| Crystal | Symmetry | System | Theory | Remark | Result |
|---|---|---|---|---|---|
| CsNaCl2 | R-3m | - | RPBE | - | volume 35.4 Å³ per atom |
| Ge3Pb | P63mc | - | DFT-PBEsol | doubtful: it includes the strain energy of another functional's geometry | formation energy 0.21 eV per atom |
| Al2As3Ga | P3m1 | +2.4% biaxial strain in the (0001) plane | GW (G0W0 from PBE) | - | calculated band gap 1.26 eV |
| Al5NP4 | Imm2 | +0.8% uniaxial strain along [010] | DFT-PBE | - | longest distance from N to its first shell of neighbours 2.116 Å; mean transverse strain -0.230 % |
| HfMoN2 | P-3m1 | P-3m1 order with 8% unlike pairs | SCAN | doubtful: it includes the strain energy of another functional's geometry | energy relative to the P3m1 order 11.50 meV/atom |
| Hf2Si2SO7 | Cm | +5.4% shear strain between [100] and [010] | DFT-r2SCAN | - | energy relative to the unstrained cell 5.963 meV/atom; shear stress 2.903 GPa |
| NbW7 | P2/m | - | DFT-PBEsol | - | mean distance from the Nb site to its 8 nearest neighbours 2.754 Å |
| B2 LuMg | Pm-3m | - | WC | - | density of states within about 0.2 eV of the Fermi level 1.116 states/eV per atom; mean Fermi velocity 3.611 10⁵ m/s |
| Cd2SeTe | P3m1 | - | SevenNet-0 (machine-learned potential) | - | formation energy -0.54 eV per atom |
| AgAl | R-3m | - | DFT-PBE | doubtful | mean Fermi velocity 8.521 10⁵ m/s |
| Mg2CdZn3O6 | Cm | -0.5% biaxial strain in the (001) plane | DFT-PBEsol | - | lattice constant a 17.03 Å; lattice constant b 3.256 Å; lattice constant c 5.694 Å; density 5.037 g/cm³; mean distance to the nearest neighbour 1.977 Å; shortest distance from Cd to its first shell of neighbours 2.142 Å |
| Mg3O4Zn | Pmmm | -2% uniaxial strain along [100] | PET-MAD-S 1.6 (machine-learned potential) | - | volume 9.3 Å³ per atom |